Computed values

- tin sesquiselenide (space group R3̄m): rVV10 lowest optical phonon at the zone centre (negative if imaginary) 44.23 cm⁻¹